Computed values

AlGa7P7As in Cm, Sb on the P site (Sb_P) (site 1 of 7), 1 in every 14 substituted by MS-PBEl (remark: doubtful: it includes the strain energy of another functional's geometry) => ΔE_sub 1.13 eV